DFT results

r2SCAN predicts that the recoil ejection of HCl from the surface of rearranged form of amorphous SiO2 with OH, then modified (added HCl: 0.7 per nm²) (kick along the outward normal to the group HCl as a whole, which has no covalent bonds to the surface and whose Cl lies 0.22 Å below the highest atom, 1.45 nm² cell at 0 K) (remark: a learned potential made the glass) has an intragroup Cl-H bond length before the kick of 1.32 Å, a H-O distance at its nearest contact with the surface (before the kick) of 1.73 Å, a group Bader charge q_Bader before recoil of -0.02 e and a pre-kick Bader charge of the kicked Cl of -0.47 e.